Computed values

GGA-PBEsol run on Mg4YAu5 (space group P4/mmm), Al substituting for Mg (next to 8 Au and 6 Mg), 1 in 16 finished: near-Fermi-level density of states (DOS, window half-width ≈ 0.4 eV) = 0.380 states/eV per atom